First-principles data

Calculations on a free-standing (101) film of 8 cation layers cut from polar orthorhombic (Pca21) HfO2 (polar axis c, with 3 HCl taken up on each face per 36 Å² cell) with one-shot HSE06 on r²SCAN+rVV10 orbitals and geometries (remark: not checked against measurements; it may have no barrier to the lower form; sensitive to the arrangement of H; only metastable; the k-mesh can miss a band edge) yield a depth of the bulk conduction band minimum below the vacuum level of the positive polar face of 3.15 eV and an E_vac − E_CBM(bulk) at the negative polar face of 3.74 eV.